Simulation summary

Task: estimate the DFT (r2SCAN) result for RhHfSc2 (Cmcm).
Answer: permittivity at 633 nm (ε1) -0.44 and permittivity at 633 nm (ε2) 19

Task: estimate the DFT (r2SCAN) result for Ga5Ni2Y4 (P2/m).
Answer: mean Bader charge (Y) 1.57 e, mean Bader charge (Ni) -1.14 e and mean Bader charge (Ga) -0.80 e

Task: estimate the DFT (r2SCAN) result for Ga7CuCa2 (P-4m2).
Answer: field gradient Vzz (Ca) -0.93 ×10²¹ V/m², field gradient's asymmetry (Ca) 0.98, quadrupole coupling size (Ca) 0.916 MHz, highest NQR line (Ca) 0.176 MHz, field gradient Vzz (Cu) -2.24 ×10²¹ V/m² and field gradient's asymmetry (Cu) 0.00

Q: What does DFT (r2SCAN) give for SnGa5In5 (P-6m2)?
A: The permittivity at 633 nm (ε1) is -45 and the permittivity at 633 nm (ε2) is 25.

Q: What does r2SCAN+rVV10 give for N2H6B2F8 (P-1)?
A: The hole mass (at 7° from [011]) is 6.9 m_e and the hole mass (at 25° from [1−11]) is 28 m_e.

Task: estimate the DFT (r2SCAN) result for Zr4Sc (I4/m).
Answer: states at the Fermi level 1.47 per eV per atom

Task: estimate the r2SCAN+U result for PuPaBa2O6 (P21/c).
Answer: sizes of spin moments (with spin-orbit coupling, Pu) 4.22 μB

Task: estimate the DFT (r2SCAN) result for RhCo2YB2 (Cmmm).
Answer: electrons per atom (filled shells, Y 4d) 2.1, band centre from the Fermi level (filled shells, Y 4d) -2.96 eV, electrons per atom (filled shells, Co 3d) 7.8, band centre from the Fermi level (filled shells, Co 3d) -2.26 eV, electrons per atom (filled shells, Rh 4d) 8.2 and band centre from the Fermi level (filled shells, Rh 4d) -3.52 eV

Q: What does DFT (r2SCAN) give for MnCoAl12 (Amm2)?
A: The bulk modulus is 107 GPa.

Task: estimate the r2SCAN + SOC result for V2Ru5Ir (Amm2).
Answer: magnetic anisotropy constant 0.45 MJ/m³, magnetic anisotropy energy 0.15 meV per magnetic atom and spin magnetisation 0.07 T

Q: What does r2SCAN + SOC give for Cr2InS4 (Fd-3m)?
A: The spin magnetisation is 0.56 T.

Q: What does r2SCAN+rVV10 give for SmK2P2S7 (C2)?
A: The elastic constant (C46) is 0.7 GPa.

Q: What does DFT (r2SCAN) give for Pt5SrP2 (Immm)?
A: The plasma frequency is 3.14 eV, the rms Fermi velocity is 3.36 ×10⁵ m/s, the resistivity times mean free path is 19.5 ×10⁻¹⁶ Ω m², the lowest plasma frequency is 2.82 eV, the highest plasma frequency is 3.41 eV and the resistivity times mean free path along best axis is 17.0 ×10⁻¹⁶ Ω m².

Task: estimate the DFT (r2SCAN) result for Li2NpHfO6 (P21/c).
Answer: electron effective mass 5.10 electron masses

Q: What does DFT (r2SCAN) give for InBaGe2 (Pnma)?
A: The reflectance (450 nm) is 52 %, the reflectance (550 nm) is 56 %, the reflectance (633 nm) is 53 % and the reflectance (650 nm) is 52 %.

Task: estimate the DFT (r2SCAN) result for Pt2NiMo (Pmmn).
Answer: resistivity times mean free path along worst axis 26.4 ×10⁻¹⁶ Ω m²